Calculations on a slab model of the monoclinic Hf₀.₅Zr₀.₅O₂ (1̄11) surface (P21/c, free-standing, 6 cation layers) (Hf/Zr alternating plane by plane, after adsorption of 2 H₂O per side per 44 Å² cell) with r2SCAN+rVV10 (remark: not checked against measurements) yield a total energy referenced to the bulk monoclinic (P21/c) crystal and isolated H₂O molecules at T = 0 K of 76.8 meV per cation.